ZrHf3Si4 in Cmc21, Cmc21 order with 50% unlike pairs
functional: LDA
theoretical Eg: 0.00 eV